Calculated properties

PtH2Br4 in P-1 was studied in r2SCAN+rVV10, where its ΔE$_{hull}$ equals 65 meV/atom, its cohesive energy (E$_{coh}$) equals 2.60 eV/atom, its density equals 5.28 g/cm3 and its formation energy with SOC equals -0.197 eV/atom.

Sc$_2$Fe$_3$Rh in P6$_3$/mmc was studied in r²SCAN, where its Re ε$_r$ at 633 nm wavelength equals -5.2 and its imaginary part of the relative permittivity at 633 nm equals 19.

Within r²SCAN, Rh$_4$IrZn in Pmmm is found to have a 44 component of the elastic stiffness tensor in Voigt notation of 128 GPa, a 55 component of the elastic stiffness tensor in Voigt notation of 80.5 GPa and a 66 component of the elastic stiffness tensor in Voigt notation of 177 GPa.

Within r²SCAN, BaMg$_2$In in Cmcm is found to have a 44 component of the elastic stiffness tensor in Voigt notation of 10.8 GPa, a 55 component of the elastic stiffness tensor in Voigt notation of 22.3 GPa and a 66 component of the elastic stiffness tensor in Voigt notation of 15.6 GPa.

Y$_4$MgRh$_5$ in P4/mmm was studied in r²SCAN, where its imaginary part of the interband dielectric function at 0.5 eV equals 77, its imaginary part of the interband dielectric function at 0.75 eV equals 43, its imaginary part of the interband dielectric function at 1 eV equals 34, its imaginary part of the interband dielectric function at 1.25 eV equals 22, its imaginary part of the interband dielectric function at 1.5 eV equals 16 and its imaginary part of the interband dielectric function at 2 eV equals 11.

Within r2SCAN+rVV10, C$_{12}$H$_{12}$N$_2$O$_4$ in P-1 is found to have a B$_0$ of 21 GPa.

Within r²SCAN, HfAuB in Cmcm is found to have an average interband ε₂ between 800 and 2500 nm of 17.

Mg$_2$Zr$_2$CuAgAu$_2$ in P-4m2 was studied in r²SCAN, where its electric field gradient (EFG) V$_{zz}$ at magnesium nuclei equals 0.03 ×10²¹ V/m², its electric field gradient (EFG) V$_{zz}$ at zirconium nuclei equals -0.84 ×10²¹ V/m², its EFG asymmetry (Zr) equals 0.73, its abs(C$_Q$) for Zr equals 3.59 MHz, its highest ν$_{NQR}$(Zr) equals 0.992 MHz and its electric field gradient (EFG) V$_{zz}$ at copper nuclei equals 0.05 ×10²¹ V/m².

Cs$_2$CaThTe$_4$ in P2/m was studied in r2SCAN+rVV10, where its mean atomic volume equals 41 Å³/atom.

ScNb$_2$Si$_2$ in P4/mbm was studied in r²SCAN, where its mean atomic volume equals 16 Å³/atom.

Within r²SCAN, NaCu$_4$S$_4$ in P-3m1 is found to have a Re ε$_r$ at 633 nm wavelength of 4.6 and an imaginary part of the relative permittivity at 633 nm of 0.69.

hcp Y in P63/mmc was studied in r²SCAN, where its volume magnetization μ$_{0M}$ equals 0.24 T and its spin polarization ratio at the Fermi level equals -7 %.